DFT results

| Compound | System | Theory | CQ(⁷⁵As) [MHz] | Spin-up minus spin-down electron count in the atom's Voronoi cell [electrons] |
|---|---|---|---|---|
| zinc-blende GaAs | substitutional Hf impurity at the Ga site, charge 0, spin 1/2, about D2 symmetry, nucleus: As with 4 Ga at 2.44 to 2.46 Å, 6.23 Å from the atom with the most spin, mean of 4 alike | DD-PBE0 on HSE06 geometries | -5.14 | 0.006 |